Computed values

crystal, space group, method, remark, result, lab value
Mg3WN4, Pmn21, r²SCAN, -, "lattice thermal conductivity along the a axis at 300 K from the Boltzmann transport equation with r2SCAN 38.73 W m⁻¹ K⁻¹; lattice thermal cond. κ_latt ∥ b (T = 300 K, r2SCAN, Boltzmann eq.) 31.68 W m⁻¹ K⁻¹; κ_L along c at 300 K (r2SCAN-BTE) 41.81 W m⁻¹ K⁻¹; phonon mean free path at which the normalized cumulative κ_L reaches 0.5 (BTE with r2SCAN, T = 300 K) 207.2 nm; isotope-pure κ_ph at T = 300 K, averaged over directions (BTE, r2SCAN) 38.80 W m⁻¹ K⁻¹; four-phonon contribution to the total scattering rate of heat-carrying phonons at 300 K (BTE, r2SCAN) 2.2 %", -
cubic Dy2Sn2O7 (dysprosium stannate), Fd-3m, r²SCAN, -, "lattice thermal conductivity along the a axis at 300 K from the Boltzmann transport equation with r2SCAN 3.45 W m⁻¹ K⁻¹; lattice thermal cond. κ_latt ∥ b (T = 300 K, r2SCAN, Boltzmann eq.) 3.45 W m⁻¹ K⁻¹; κ_L along c at 300 K (r2SCAN-BTE) 3.45 W m⁻¹ K⁻¹; phonon mean free path at which the normalized cumulative κ_L reaches 0.5 (BTE with r2SCAN, T = 300 K) 60.8 nm; isotope-pure κ_ph at T = 300 K, averaged over directions (BTE, r2SCAN) 3.46 W m⁻¹ K⁻¹; four-phonon contribution to the total scattering rate of heat-carrying phonons at 300 K (BTE, r2SCAN) 17.3 %", -
tetragonal CaMg3N4Si, I4_1/a, r²SCAN, -, "lattice thermal conductivity along the a axis at 300 K from the Boltzmann transport equation with r2SCAN 4.90 W m⁻¹ K⁻¹; lattice thermal cond. κ_latt ∥ b (T = 300 K, r2SCAN, Boltzmann eq.) 4.90 W m⁻¹ K⁻¹; κ_L along c at 300 K (r2SCAN-BTE) 4.40 W m⁻¹ K⁻¹; phonon mean free path at which the normalized cumulative κ_L reaches 0.5 (BTE with r2SCAN, T = 300 K) 50.3 nm; isotope-pure κ_ph at T = 300 K, averaged over directions (BTE, r2SCAN) 4.76 W m⁻¹ K⁻¹; four-phonon contribution to the total scattering rate of heat-carrying phonons at 300 K (BTE, r2SCAN) 6.0 %", -
monoclinic GaK3Te3, P2_1/c, r²SCAN, -, "lattice thermal conductivity along the a axis at 300 K from the Boltzmann transport equation with r2SCAN 0.46 W m⁻¹ K⁻¹; lattice thermal cond. κ_latt ∥ b (T = 300 K, r2SCAN, Boltzmann eq.) 0.39 W m⁻¹ K⁻¹; κ_L along c at 300 K (r2SCAN-BTE) 0.39 W m⁻¹ K⁻¹; phonon mean free path at which the normalized cumulative κ_L reaches 0.5 (BTE with r2SCAN, T = 300 K) 16.1 nm; isotope-pure κ_ph at T = 300 K, averaged over directions (BTE, r2SCAN) 0.42 W m⁻¹ K⁻¹; four-phonon contribution to the total scattering rate of heat-carrying phonons at 300 K (BTE, r2SCAN) 9.7 %", -
YIn3N4, Cm, r²SCAN, -, "lattice thermal conductivity along the a axis at 300 K from the Boltzmann transport equation with r2SCAN 44.08 W m⁻¹ K⁻¹; lattice thermal cond. κ_latt ∥ b (T = 300 K, r2SCAN, Boltzmann eq.) 54.56 W m⁻¹ K⁻¹; κ_L along c at 300 K (r2SCAN-BTE) 39.58 W m⁻¹ K⁻¹; phonon mean free path at which the normalized cumulative κ_L reaches 0.5 (BTE with r2SCAN, T = 300 K) 104.1 nm; isotope-pure κ_ph at T = 300 K, averaged over directions (BTE, r2SCAN) 45.94 W m⁻¹ K⁻¹; four-phonon contribution to the total scattering rate of heat-carrying phonons at 300 K (BTE, r2SCAN) 6.0 %", -
AgZnGaTe3, Cm, r2SCAN+rVV10, -, "lattice thermal conductivity along the a axis at 300 K from the Boltzmann transport equation with r2SCAN 2.64 W m⁻¹ K⁻¹; lattice thermal cond. κ_latt ∥ b (T = 300 K, r2SCAN, Boltzmann eq.) 3.46 W m⁻¹ K⁻¹; κ_L along c at 300 K (r2SCAN-BTE) 2.54 W m⁻¹ K⁻¹; phonon mean free path at which the normalized cumulative κ_L reaches 0.5 (BTE with r2SCAN, T = 300 K) 71.0 nm; isotope-pure κ_ph at T = 300 K, averaged over directions (BTE, r2SCAN) 2.94 W m⁻¹ K⁻¹; four-phonon contribution to the total scattering rate of heat-carrying phonons at 300 K (BTE, r2SCAN) 25.0 %", -
tetragonal As4CdMgSn2, I-4, r2SCAN+rVV10, -, "lattice thermal conductivity along the a axis at 300 K from the Boltzmann transport equation with r2SCAN 7.63 W m⁻¹ K⁻¹; lattice thermal cond. κ_latt ∥ b (T = 300 K, r2SCAN, Boltzmann eq.) 7.63 W m⁻¹ K⁻¹; κ_L along c at 300 K (r2SCAN-BTE) 7.31 W m⁻¹ K⁻¹; phonon mean free path at which the normalized cumulative κ_L reaches 0.5 (BTE with r2SCAN, T = 300 K) 217.5 nm; isotope-pure κ_ph at T = 300 K, averaged over directions (BTE, r2SCAN) 7.63 W m⁻¹ K⁻¹; four-phonon contribution to the total scattering rate of heat-carrying phonons at 300 K (BTE, r2SCAN) 13.9 %", -
orthorhombic calcium hafnate, Pnma, r²SCAN, -, "lattice thermal conductivity along the a axis at 300 K from the Boltzmann transport equation with r2SCAN 4.48 W m⁻¹ K⁻¹; lattice thermal cond. κ_latt ∥ b (T = 300 K, r2SCAN, Boltzmann eq.) 5.06 W m⁻¹ K⁻¹; κ_L along c at 300 K (r2SCAN-BTE) 5.26 W m⁻¹ K⁻¹; phonon mean free path at which the normalized cumulative κ_L reaches 0.5 (BTE with r2SCAN, T = 300 K) 30.3 nm; isotope-pure κ_ph at T = 300 K, averaged over directions (BTE, r2SCAN) 4.96 W m⁻¹ K⁻¹; four-phonon contribution to the total scattering rate of heat-carrying phonons at 300 K (BTE, r2SCAN) 10.0 %", -
tetrarooseveltite (bismuth arsenate), -, r²SCAN, -, "lattice thermal conductivity along the a axis at 300 K from the Boltzmann transport equation with r2SCAN 2.92 W m⁻¹ K⁻¹; lattice thermal cond. κ_latt ∥ b (T = 300 K, r2SCAN, Boltzmann eq.) 2.92 W m⁻¹ K⁻¹; κ_L along c at 300 K (r2SCAN-BTE) 1.96 W m⁻¹ K⁻¹; phonon mean free path at which the normalized cumulative κ_L reaches 0.5 (BTE with r2SCAN, T = 300 K) 5.6 nm; isotope-pure κ_ph at T = 300 K, averaged over directions (BTE, r2SCAN) 2.60 W m⁻¹ K⁻¹; four-phonon contribution to the total scattering rate of heat-carrying phonons at 300 K (BTE, r2SCAN) 10.8 %", -
alpha-germanium nitride, -, r²SCAN, -, "lattice thermal conductivity along the a axis at 300 K from the Boltzmann transport equation with r2SCAN 38.62 W m⁻¹ K⁻¹; lattice thermal cond. κ_latt ∥ b (T = 300 K, r2SCAN, Boltzmann eq.) 38.62 W m⁻¹ K⁻¹; κ_L along c at 300 K (r2SCAN-BTE) 59.23 W m⁻¹ K⁻¹; phonon mean free path at which the normalized cumulative κ_L reaches 0.5 (BTE with r2SCAN, T = 300 K) 347.7 nm; isotope-pure κ_ph at T = 300 K, averaged over directions (BTE, r2SCAN) 49.41 W m⁻¹ K⁻¹; four-phonon contribution to the total scattering rate of heat-carrying phonons at 300 K (BTE, r2SCAN) 2.8 %", -
orthorhombic FeB2 (iron diboride), Pnma, r²SCAN, -, "lattice thermal conductivity along the a axis at 300 K from the Boltzmann transport equation with r2SCAN 50.54 W m⁻¹ K⁻¹; lattice thermal cond. κ_latt ∥ b (T = 300 K, r2SCAN, Boltzmann eq.) 56.94 W m⁻¹ K⁻¹; κ_L along c at 300 K (r2SCAN-BTE) 51.65 W m⁻¹ K⁻¹; phonon mean free path at which the normalized cumulative κ_L reaches 0.5 (BTE with r2SCAN, T = 300 K) 79.5 nm; isotope-pure κ_ph at T = 300 K, averaged over directions (BTE, r2SCAN) 55.82 W m⁻¹ K⁻¹; four-phonon contribution to the total scattering rate of heat-carrying phonons at 300 K (BTE, r2SCAN) 2.3 %", -
monoclinic Cu2ScTe4Y, P2/m, r2SCAN+rVV10, -, "lattice thermal conductivity along the a axis at 300 K from the Boltzmann transport equation with r2SCAN 1.36 W m⁻¹ K⁻¹; lattice thermal cond. κ_latt ∥ b (T = 300 K, r2SCAN, Boltzmann eq.) 2.41 W m⁻¹ K⁻¹; κ_L along c at 300 K (r2SCAN-BTE) 1.64 W m⁻¹ K⁻¹; phonon mean free path at which the normalized cumulative κ_L reaches 0.5 (BTE with r2SCAN, T = 300 K) 32.4 nm; isotope-pure κ_ph at T = 300 K, averaged over directions (BTE, r2SCAN) 1.81 W m⁻¹ K⁻¹; four-phonon contribution to the total scattering rate of heat-carrying phonons at 300 K (BTE, r2SCAN) 18.9 %", -
MgHgS2, P-4m2, r²SCAN, -, "lattice thermal conductivity along the a axis at 300 K from the Boltzmann transport equation with r2SCAN 3.03 W m⁻¹ K⁻¹; lattice thermal cond. κ_latt ∥ b (T = 300 K, r2SCAN, Boltzmann eq.) 3.03 W m⁻¹ K⁻¹; κ_L along c at 300 K (r2SCAN-BTE) 1.35 W m⁻¹ K⁻¹; phonon mean free path at which the normalized cumulative κ_L reaches 0.5 (BTE with r2SCAN, T = 300 K) 9.8 nm; isotope-pure κ_ph at T = 300 K, averaged over directions (BTE, r2SCAN) 2.51 W m⁻¹ K⁻¹; four-phonon contribution to the total scattering rate of heat-carrying phonons at 300 K (BTE, r2SCAN) 31.0 %", -
monoclinic B4Ga8O18, Cm, r²SCAN, -, "lattice thermal conductivity along the a axis at 300 K from the Boltzmann transport equation with r2SCAN 4.75 W m⁻¹ K⁻¹; lattice thermal cond. κ_latt ∥ b (T = 300 K, r2SCAN, Boltzmann eq.) 7.35 W m⁻¹ K⁻¹; κ_L along c at 300 K (r2SCAN-BTE) 4.39 W m⁻¹ K⁻¹; phonon mean free path at which the normalized cumulative κ_L reaches 0.5 (BTE with r2SCAN, T = 300 K) 53.1 nm; isotope-pure κ_ph at T = 300 K, averaged over directions (BTE, r2SCAN) 5.40 W m⁻¹ K⁻¹; four-phonon contribution to the total scattering rate of heat-carrying phonons at 300 K (BTE, r2SCAN) 7.0 %", -
KSnSb, P63mc, r²SCAN, -, "lattice thermal conductivity along the a axis at 300 K from the Boltzmann transport equation with r2SCAN 2.66 W m⁻¹ K⁻¹; lattice thermal cond. κ_latt ∥ b (T = 300 K, r2SCAN, Boltzmann eq.) 2.66 W m⁻¹ K⁻¹; κ_L along c at 300 K (r2SCAN-BTE) 1.36 W m⁻¹ K⁻¹; phonon mean free path at which the normalized cumulative κ_L reaches 0.5 (BTE with r2SCAN, T = 300 K) 33.8 nm; isotope-pure κ_ph at T = 300 K, averaged over directions (BTE, r2SCAN) 2.25 W m⁻¹ K⁻¹; four-phonon contribution to the total scattering rate of heat-carrying phonons at 300 K (BTE, r2SCAN) 17.1 %", -
Sc4Al4O11, P1, r²SCAN, -, "lattice thermal conductivity along the a axis at 300 K from the Boltzmann transport equation with r2SCAN 9.73 W m⁻¹ K⁻¹; lattice thermal cond. κ_latt ∥ b (T = 300 K, r2SCAN, Boltzmann eq.) 9.31 W m⁻¹ K⁻¹; κ_L along c at 300 K (r2SCAN-BTE) 8.81 W m⁻¹ K⁻¹; phonon mean free path at which the normalized cumulative κ_L reaches 0.5 (BTE with r2SCAN, T = 300 K) 49.4 nm; isotope-pure κ_ph at T = 300 K, averaged over directions (BTE, r2SCAN) 9.28 W m⁻¹ K⁻¹; four-phonon contribution to the total scattering rate of heat-carrying phonons at 300 K (BTE, r2SCAN) 5.9 %", -
LaWN3, R3c, r²SCAN, -, "lattice thermal conductivity along the a axis at 300 K from the Boltzmann transport equation with r2SCAN 7.83 W m⁻¹ K⁻¹; lattice thermal cond. κ_latt ∥ b (T = 300 K, r2SCAN, Boltzmann eq.) 7.83 W m⁻¹ K⁻¹; κ_L along c at 300 K (r2SCAN-BTE) 6.93 W m⁻¹ K⁻¹; phonon mean free path at which the normalized cumulative κ_L reaches 0.5 (BTE with r2SCAN, T = 300 K) 16.0 nm; isotope-pure κ_ph at T = 300 K, averaged over directions (BTE, r2SCAN) 7.55 W m⁻¹ K⁻¹; four-phonon contribution to the total scattering rate of heat-carrying phonons at 300 K (BTE, r2SCAN) 5.6 %", -
monoclinic CuO3Ta, C2/m, r²SCAN, -, "lattice thermal conductivity along the a axis at 300 K from the Boltzmann transport equation with r2SCAN 3.52 W m⁻¹ K⁻¹; lattice thermal cond. κ_latt ∥ b (T = 300 K, r2SCAN, Boltzmann eq.) 2.51 W m⁻¹ K⁻¹; κ_L along c at 300 K (r2SCAN-BTE) 3.37 W m⁻¹ K⁻¹; phonon mean free path at which the normalized cumulative κ_L reaches 0.5 (BTE with r2SCAN, T = 300 K) 46.5 nm; isotope-pure κ_ph at T = 300 K, averaged over directions (BTE, r2SCAN) 3.14 W m⁻¹ K⁻¹; four-phonon contribution to the total scattering rate of heat-carrying phonons at 300 K (BTE, r2SCAN) 16.2 %", -
Hg2CdSe3, Cc, r²SCAN, without scattering by electrons, "lattice thermal conductivity along the a axis at 300 K from the Boltzmann transport equation with r2SCAN 0.50 W m⁻¹ K⁻¹; lattice thermal cond. κ_latt ∥ b (T = 300 K, r2SCAN, Boltzmann eq.) 0.44 W m⁻¹ K⁻¹; κ_L along c at 300 K (r2SCAN-BTE) 0.50 W m⁻¹ K⁻¹; isotope-pure κ_ph at T = 300 K, averaged over directions (BTE, r2SCAN) 0.48 W m⁻¹ K⁻¹; max. principal κ_L (300 K, BTE, r2SCAN) 0.50 W m⁻¹ K⁻¹", -
monoclinic S3SbSc, P2_1/m, r2SCAN+rVV10, -, "lattice thermal conductivity along the a axis at 300 K from the Boltzmann transport equation with r2SCAN 5.61 W m⁻¹ K⁻¹; lattice thermal cond. κ_latt ∥ b (T = 300 K, r2SCAN, Boltzmann eq.) 8.75 W m⁻¹ K⁻¹; κ_L along c at 300 K (r2SCAN-BTE) 1.31 W m⁻¹ K⁻¹; phonon mean free path at which the normalized cumulative κ_L reaches 0.5 (BTE with r2SCAN, T = 300 K) 65.2 nm; isotope-pure κ_ph at T = 300 K, averaged over directions (BTE, r2SCAN) 5.24 W m⁻¹ K⁻¹; four-phonon contribution to the total scattering rate of heat-carrying phonons at 300 K (BTE, r2SCAN) 3.9 %", -
Al2BiAs, I-42d, r2SCAN+rVV10, -, "lattice thermal conductivity along the a axis at 300 K from the Boltzmann transport equation with r2SCAN 20.30 W m⁻¹ K⁻¹; lattice thermal cond. κ_latt ∥ b (T = 300 K, r2SCAN, Boltzmann eq.) 20.30 W m⁻¹ K⁻¹; κ_L along c at 300 K (r2SCAN-BTE) 17.16 W m⁻¹ K⁻¹; phonon mean free path at which the normalized cumulative κ_L reaches 0.5 (BTE with r2SCAN, T = 300 K) 356.3 nm; isotope-pure κ_ph at T = 300 K, averaged over directions (BTE, r2SCAN) 19.25 W m⁻¹ K⁻¹; four-phonon contribution to the total scattering rate of heat-carrying phonons at 300 K (BTE, r2SCAN) 10.7 %", -
beta-tantalum oxynitride, -, r²SCAN, -, "lattice thermal conductivity along the a axis at 300 K from the Boltzmann transport equation with r2SCAN 24.05 W m⁻¹ K⁻¹; lattice thermal cond. κ_latt ∥ b (T = 300 K, r2SCAN, Boltzmann eq.) 25.20 W m⁻¹ K⁻¹; κ_L along c at 300 K (r2SCAN-BTE) 23.70 W m⁻¹ K⁻¹; phonon mean free path at which the normalized cumulative κ_L reaches 0.5 (BTE with r2SCAN, T = 300 K) 70.3 nm; isotope-pure κ_ph at T = 300 K, averaged over directions (BTE, r2SCAN) 24.43 W m⁻¹ K⁻¹; four-phonon contribution to the total scattering rate of heat-carrying phonons at 300 K (BTE, r2SCAN) 2.4 %", -
SrZrO3, Pnma, r²SCAN, -, "lattice thermal conductivity along the a axis at 300 K from the Boltzmann transport equation with r2SCAN 3.81 W m⁻¹ K⁻¹; lattice thermal cond. κ_latt ∥ b (T = 300 K, r2SCAN, Boltzmann eq.) 3.93 W m⁻¹ K⁻¹; κ_L along c at 300 K (r2SCAN-BTE) 3.70 W m⁻¹ K⁻¹; phonon mean free path at which the normalized cumulative κ_L reaches 0.5 (BTE with r2SCAN, T = 300 K) 20.0 nm; isotope-pure κ_ph at T = 300 K, averaged over directions (BTE, r2SCAN) 3.84 W m⁻¹ K⁻¹; four-phonon contribution to the total scattering rate of heat-carrying phonons at 300 K (BTE, r2SCAN) 10.5 %", "thermal conductivity = 0.0226 W/(cm K) (ceramic, 298.2 K, 88% dense)"
rhombohedral Ca3NaO6Ru, R-3c, r²SCAN, without scattering by spins, "lattice thermal conductivity along the a axis at 300 K from the Boltzmann transport equation with r2SCAN 4.33 W m⁻¹ K⁻¹; lattice thermal cond. κ_latt ∥ b (T = 300 K, r2SCAN, Boltzmann eq.) 4.33 W m⁻¹ K⁻¹; κ_L along c at 300 K (r2SCAN-BTE) 5.47 W m⁻¹ K⁻¹; isotope-pure κ_ph at T = 300 K, averaged over directions (BTE, r2SCAN) 4.74 W m⁻¹ K⁻¹; max. principal κ_L (300 K, BTE, r2SCAN) 5.47 W m⁻¹ K⁻¹", -